Simulation summary

According to r²SCAN+rVV10, Al3SbSeTe2 [Cmc21] has an enthalpy of formation of -0.53 eV/atom.